- SiO2 on Si0.75Ge0.25(001) strained to Si, Si dangling bond (backed by two Si and one Ge, a model of the Pb1 centre) with added NH2 near the interface, 1.0 Å into the Si0.75Ge0.25 from interface 1: HSE06 (remark: one site in one model; the site was built around H, so may be tight; a lower structure may be missing; the passivant also bonds to other atoms; its depth differs with its charge; not checked against measurements) ΔE_rxn for passivation against N2 and H2 molecules at a mid-gap EF of Si0.75Ge0.25 (negative exothermic) -2.18 eV, energy of passivation by NH3 with release of 1/2 H2 (exothermic if negative), Fermi level at mid-gap of Si0.75Ge0.25 -1.07 eV
- C dangling bond with three Si back-bonds and added NH2 near the SiO2 interface on the polar faces of 4H-SiC, 1.0 Å into the 4H-SiC from interface 2, the C face, (000-1), of 4H-SiC against SiO2: r2SCAN (remark: one site in one model; the site was built around H, so may be tight; a lower structure may be missing; its depth differs with its charge; not checked against measurements) passivation reaction energy (negative if exothermic) exchanging atoms with N2 molecules and H2 molecules (Fermi level at mid-gap of 4H-SiC) -0.83 eV, reaction energy for defect + NH3 → passivated defect + 1/2 H2 (negative if exothermic), Fermi level at midgap of 4H-SiC 0.16 eV